At the GGA-PBE level, Y3Mn13C2 [P6/mmm] shows a total magnetic moment per atom of 0.63 μ_B/atom.
According to GGA-PBEsol, an atomically thin sheet of VSnSe4 (uniaxially strained in-plane by +0.5%, normal to a shortest lattice vector) (remark: doubtful) has a total magnetic moment per atom of 0.13 μ_B/atom.
At the GGA-PBEsol level, FeCo2Te4 [#12] (P = 5 GPa) shows a total magnetic moment per atom of 0.18 μ_B/atom.
According to GGA-PBEsol, fluorite-type CrH2 (remark: not the ground state) has a total magnetic moment per atom of 0.19 μ_B/atom.
At the DFT-LDA level, V2Se5 [P2/m] (at 3 GPa) shows a total magnetic moment per atom of 0.10 μ_B/atom.
According to GGA-PBE, Zr2MnP2 [#194] has a total magnetic moment per atom of 0.19 μ_B/atom.
At the GGA-PBE level, CaNi2Se4 [#227] shows a total magnetic moment per atom of 0.24 μ_B/atom.
At the GGA-PBEsol level, bcc Fe (uniaxial [110] strain of +2.25%, laterally clamped) shows a total magnetic moment per atom of 2.18 μ_B/atom. In experiments on unstrained Fe (bcc, Im-3m), the saturation moment per atom is 2.2 μB (0 K).
According to r²SCAN, B20 MnSi [P213] (-1.6% uniaxial strain along [111]) has a total magnetic moment per atom of 0.50 μ_B/atom. Experimentally, unstrained MnSi (P213) has a saturation moment per atom of 0.2 μB (magnetization measurement).
According to r²SCAN, Na2CrFeF6 [#12] has a total magnetic moment per atom of 0.77 μ_B/atom.
At the RPBE level, V2WMoS8 [#187] ((0001)-plane biaxial strain: -1.5%) shows a total magnetic moment per atom of 0.12 μ_B/atom.
According to r²SCAN, Mg7MnAs4 [#111] (P = 1 GPa) has a total magnetic moment per atom of 0.26 μ_B/atom.
According to DFT-LDA, MnCl2 [#12] ([010]–[100] shear strain: +3%) has a total magnetic moment per atom of 0.00 μ_B/atom.
According to GGA-PBEsol, CoZnO2 [#156] ((0001)-plane biaxial strain: -2%) (remark: not the ground state) has a total magnetic moment per atom of 0.71 μ_B/atom.
According to WC, MnFe2CoNi8 [#47] has a total magnetic moment per atom of 1.29 μ_B/atom.
At the LAK level, MnAs [#194] (in the MnSb lattice) shows a total magnetic moment per atom of 1.97 μ_B/atom. Measurements on unstrained MnAs (NiAs type, P63/mmc) find a saturation moment per atom of 1.7 μB (extrapolated to 0 K, magnetization).
At the PBE+U level, Mn2SbO4 [#2] shows a total magnetic moment per atom of 0.71 μ_B/atom.
At the DFT-LDA level, MnZn3 [#194] shows a total magnetic moment per atom of 0.65 μ_B/atom.
At the GGA-PBEsol level, Zr5VN6 [#12] shows a total magnetic moment per atom of 0.12 μ_B/atom.
According to PBE+D3(BJ), CrVS4 [#187] ((0001)-plane biaxial strain: +0.75%) has a total magnetic moment per atom of 0.11 μ_B/atom.
At the PBE+U level, rhombohedral FeF3 ((0001)-plane biaxial strain: +1.5%) shows a total magnetic moment per atom of 0.00 μ_B/atom.
According to DFT-LDA, NbMoSe3Te [#156] has a total magnetic moment per atom of 0.00 μ_B/atom.
According to PBE+U, Gd4Mn2P5 [#164] has a total magnetic moment per atom of 3.02 μ_B/atom.
At the r²SCAN level, BaFe2PbO6 [#123] shows a total magnetic moment per atom of 0.79 μ_B/atom.
At the GGA-PBE level, Heusler MnNi2Ge [#225] shows a total magnetic moment per atom of 0.99 μ_B/atom.
At the GGA-PBEsol level, H2MnFeO4 [#26] (-1% axial strain in the [010] direction) shows a total magnetic moment per atom of 0.13 μ_B/atom.
At the GGA-PBE level, V3Fe2Si [#227] shows a total magnetic moment per atom of 0.08 μ_B/atom.
According to r2SCAN+rVV10, CoNiCu [#5] has a total magnetic moment per atom of 0.83 μ_B/atom.
At the GGA-PBE level, Mn2FeNi [#123] shows a total magnetic moment per atom of 1.86 μ_B/atom.
At the WC level, TiPtSe2Te2 [#164] (P = 3 GPa) shows a total magnetic moment per atom of 0.05 μ_B/atom.
At the GGA-PBEsol level, CoAg [#187] shows a total magnetic moment per atom of 0.85 μ_B/atom.
At the GGA-PBEsol level, TiV2NbSe8 [Cmm2] shows a total magnetic moment per atom of 0.16 μ_B/atom.